Simulation summary

1. amorphous InGaZnO4 (cooled at 270 K/ps), O atom (bonded to 1 In, 2 Ga and 1 Zn; 2.98 Å from the defect) at interstitial H (charge -1; as a hydroxyl; nearest metals Ga at 2.3 Å, Ga at 2.6 Å, In at 2.9 Å, Ga at 2.9 Å and Zn at 3.0 Å): HSE06 on r2SCAN geometries (remark: such values missed their lab check; a learned potential made the glass; metals trap two of the electrons, and in HSE06 such forms are almost never as stable as charge +1; includes a lasting rearrangement of the glass) ¹⁷O quadrupole coupling constant (C_Q) 2.43 MHz
2. amorphous InGaZnO_x (In/Ga/Zn molar ratio 2/1/1), O atom (bonded to 3 In and 1 Zn at 2.10 to 2.15 Å), pristine, quenched model 7: DFT-r2SCAN (remark: such values missed their lab check; a learned potential made the glass; the sign means little, as η is near 1) ¹⁷O quadrupole coupling constant (C_Q) 2.61 MHz, EFG asymmetry parameter η 0.97
3. amorphous InGaZnO_x (In/Ga/Zn molar ratio 1/1/2), O atom (bonded to 1 In, 2 Ga and 1 Zn; 2.84 Å from the defect) at interstitial H (charge -1; as H on metal; nearest metals Ga at 1.6 Å, Zn at 1.9 Å, Zn at 2.3 Å, In at 3.0 Å and Zn at 3.2 Å): HSE06 on r2SCAN geometries (remark: such values missed their lab check; a learned potential made the glass; usually not the lowest form at this charge; includes a lasting rearrangement of the glass) ¹⁷O quadrupole coupling constant (C_Q) 3.48 MHz
4. amorphous InGaZnO_x (In/Ga/Zn molar ratio 2/3/1), O atom (bonded to 1 In, 1 Ga and 1 Zn; 2.59 Å from the defect) at interstitial H (charge -1; as H on metal; nearest metals Ga at 1.8 Å, In at 2.0 Å, Ga at 2.8 Å, Ga at 3.0 Å and Ga at 3.2 Å): DFT-r2SCAN (remark: such values missed their lab check; a learned potential made the glass; usually not the lowest form at this charge) ¹⁷O quadrupole coupling constant (C_Q) 4.80 MHz, EFG asymmetry parameter η 0.60
5. amorphous InGaZnO_x (In/Ga/Zn molar ratio 2/2/1), O atom (bonded to 2 In and 1 Ga; 3.38 Å from the defect) at interstitial H (charge -1; as H on metal; nearest metals In at 1.8 Å, Ga at 2.7 Å, In at 2.9 Å, Ga at 3.3 Å and Ga at 3.7 Å): LAK on r2SCAN geometries (remark: such values missed their lab check; a learned potential made the glass; usually not the lowest form at this charge; includes a lasting rearrangement of the glass) ¹⁷O quadrupole coupling constant (C_Q) 5.99 MHz
6. amorphous indium-gallium oxide (1:1 In:Ga), O atom (bonded to 4 In; 2.96 Å from the defect) at interstitial H (charge +1; as a hydroxyl; nearest metals In at 2.7 Å, In at 2.7 Å, In at 2.9 Å, Ga at 2.9 Å and In at 3.0 Å): DFT-r2SCAN (remark: such values missed their lab check; a learned potential made the glass) ¹⁷O quadrupole coupling constant (C_Q) 1.38 MHz, EFG asymmetry parameter η 0.16